Formula	Symmetry	Case	Functional	Remark	Result
americium oxybromide	-	free-standing 2D crystal	WC	doubtful	electronic density of states near the Fermi level (within about 0.2 eV) 1.624 states/eV per atom; spin polarisation near the Fermi level 100 %
hafnium sulfide (Hf4S)	#221	-	r²SCAN	-	electronic density of states near the Fermi level (within about 0.2 eV) 0.555 states/eV per atom; Voigt–Reuss–Hill shear modulus 78.59 GPa; VRH-averaged elastic modulus E 197.7 GPa; C11 290.1 GPa; C12 58.88 GPa; C44 60.42 GPa
TaWMo4RhIr	Pmm2	-	HSE06	-	electronic density of states near the Fermi level (within about 0.2 eV) 0.774 states/eV per atom
ruthenium iridium palladium germanide (Ru4IrPdGe2)	#115	-	rev-vdW-DF2	-	electronic density of states near the Fermi level (within about 0.2 eV) 0.589 states/eV per atom
tin ditelluride	#194	-	TPSS	doubtful	electronic density of states near the Fermi level (within about 0.2 eV) 0.422 states/eV per atom
titanium monosilicide	#221	-	HSE12s	-	electronic density of states near the Fermi level (within about 0.2 eV) 0.982 states/eV per atom; avg. Fermi velocity v_F 3.794 10⁵ m/s
intermetallic Ti2Ru	#164	-	r2SCAN+rVV10	-	electronic density of states near the Fermi level (within about 0.2 eV) 0.616 states/eV per atom; spin polarisation near the Fermi level 5.16 %; largest local spin magnetic moment μ_spin 1.270 μB
molybdenum chromium carbide (Mo2Cr3C2)	#12	ε_[100] = +2.4%, uniaxial	MS-PBEl	doubtful: the average over energy may be far from the value at the Fermi level itself, and can even change the other way	electronic density of states near the Fermi level (within about 0.2 eV) 0.624 states/eV per atom
CsLiHg4Bi2	P3m1	on the lattice of CsNa4LiBi2	optPBE-vdW	-	electronic density of states near the Fermi level (within about 0.2 eV) 0.434 states/eV per atom
Zr4Pd5In	P4/mmm	+2% uniaxial strain along [110], other dimensions held	PBEsol	-	electronic density of states near the Fermi level (within about 0.2 eV) 0.919 states/eV per atom; strain energy 4.059 meV per atom; applied uniaxial stress (σ > 0 for tension) 3.638 GPa
Zr2Nb2Si3	C2/m	-	HSE06	-	electronic density of states near the Fermi level (within about 0.2 eV) 0.282 states/eV per atom
AgBCuGaO4	#82	-	vdW-DF-cx	-	electronic density of states near the Fermi level (within about 0.2 eV) 0.496 states/eV per atom
cesium iron phosphide (CsFe2P2)	#139	-	r²SCAN	-	electronic density of states near the Fermi level (within about 0.2 eV) 0.677 states/eV per atom; Voigt–Reuss–Hill shear modulus 38.72 GPa; VRH-averaged elastic modulus E 95.48 GPa; C11 139.1 GPa; C12 48.95 GPa; C13 29.10 GPa
intermetallic ZrTiIr6	#225	-	PBEsol	-	electronic density of states near the Fermi level (within about 0.2 eV) 0.722 states/eV per atom
MoCu5	P-62m	-	MS-B86bl	-	electronic density of states near the Fermi level (within about 0.2 eV) 0.503 states/eV per atom
cesium silver fluoride (CsAg3F6)	#65	-	PBEsol	-	electronic density of states near the Fermi level (within about 0.2 eV) 0.398 states/eV per atom